D024 TiPt3 [P63/mmc], Bi substituting for Pt (site 1 of 2), 1 in 24
functional: r²SCAN+SOC
remark: doubtful: it includes the strain energy of another functional's geometry
energy of substitution: 3.35 eV

N2 Sc1 Y1 [C2, monoclinic], S dopant on a N site (S_N) (site 1 of 3), 1 in every 24 substituted
functional: PET-MAD-S 1.6 (machine-learned potential)
energy of substitution: -0.08 eV

Ba4 Ge1 I2 Te1 [P2/m, monoclinic], Si dopant on a Ge site (Si_Ge), 1 in every 4 substituted
functional: r²SCAN
energy of substitution: 0.58 eV

Ag2 Ge1 S3 [Cmc21, orthorhombic], B dopant on a Ge site (B_Ge), 1 in every 6 substituted
functional: HSE
remark: doubtful: it includes the strain energy of another functional's geometry
energy of substitution: 1.22 eV

Pd3Te8 [R-3], Pt substituting for Pd, 1 in 9
functional: OFR2
remark: doubtful: it includes the strain energy of another functional's geometry
energy of substitution: -0.06 eV

Co2 Ge1 Mn1 [Fm-3m, cubic], Li dopant on a Co site (Li_Co), 1 in every 16 substituted
functional: r²SCAN
energy of substitution: 0.71 eV

In7 N1 P6 [Cm, monoclinic], S dopant on a P site (S_P) (site 3 of 3), 1 in every 12 substituted
functional: PET-OMat-S (machine-learned potential)
energy of substitution: -0.64 eV

CaSn2 [R-3m], In substituting for Sn (6-fold site), 1 in 16
functional: HSE
energy of substitution: -0.12 eV